Computed values

* tetragonal SrCu9Si4 (No. 140): r²SCAN hydrogen adsorption energy minus sulfur adsorption energy with the r2SCAN meta-GGA functional 1.35 eV
* monoclinic Pd5Si (No. 12): r²SCAN (remark: +0.83 eV and +1.01 eV on other faces) hydrogen adsorption energy minus sulfur adsorption energy with the r2SCAN meta-GGA functional 1.04 eV
* Li9Ag4 (Fmm2): r²SCAN (remark: +2.37 eV on another face) hydrogen adsorption energy minus sulfur adsorption energy with the r2SCAN meta-GGA functional 2.13 eV